At the the study of a defect in DD-RSH-CAM (with r2SCAN's lattice and size correction) level, interstitial Ga in β-Ga2O3 (space group C2/m) shows a deepest defect level from the nearest band edge (DD-RSH-CAM) of 1.16 eV. According to HSE06+TS (on r2SCAN+rVV10's structures), H1 Li1 O3 P1 Tl1 (space group C2) (scheme: MBD-FI, parts: layers) (remark: unreliable with an alkali metal) has an interlayer binding energy at the HSE06+TS level of 31.3 meV/Å². At the PET-MAD, on structures that it relaxed and DFT didn't level, a CsCl-type IrGa(110) slab (space group Pm-3m) (remark: on (110)) shows an Ea(H2(g) dissociative adsorption, MLIP//MLIP) of 0.00 eV. According to PBEsol, Co1 Ni1 Si4 (space group P4/mmm) has a theoretical band-gap energy of 0.00 eV. According to r2SCAN, the (100) surface of Bi3Nb12VO36 (space group P1) has a surface energy per unit area of 0.76 J/m². At the r2SCAN level, Ag1 In1 S3 Zn1 (space group Cm) shows a ΔEf of -0.69 eV atom⁻¹. At the G₀W₀@r2SCAN level, chalcopyrite BeSnAs2 (space group I-42d) (start: r²SCAN) shows a lowest direct QP gap from one-shot GW starting from r2SCAN of 1.72 eV and a minimum direct gap minus fundamental gap from G0W0 on top of r2SCAN of 0.21 eV. At the r2SCAN+U level, Ba7 Co1 Cu4 La16 O40 Pt4 (space group P1) shows a ΔEf of -2.89 eV atom⁻¹. At the HSE06 level, Dy1 Li1 O8 W2 (space group P2/c) (remark: 4f levels left out) shows a theoretical minimum direct band gap of 5.20 eV. According to r2SCAN, Mo1 Si24 Ta11 (space group C2) has a magnetization M of 0.00 μB per atom. At the r2SCAN+rVV10 level, Nb1 Se1 (space group P-6m2) shows an atomic volume of 17.7 A^3/atom. At the r2SCAN level, TlZnAsO4 (space group P21) shows a shear elastic modulus of 17 GPa and an E-modulus of 46 GPa.